Computed values

Crystal; Case; Method; Remark; Smallest bond length d(Ge–Ge) [Å]; d_max(Ge–Ge) [Å]; Germanium–boron bond distance to the adsorbate [Å]
bare Ge(100) slab with p(2×2) dimer buckling; "surface Ge atom (bonded to 3 Ge, and to B of the adsorbate; 0.3 Å below the adsorbate-free surface's top heavy atom) beside reacted B2H6 (rearranged), coverage 0.78 per nm²"; r2SCAN+rVV10; other products may be lower; 2.45; 2.48; 2.08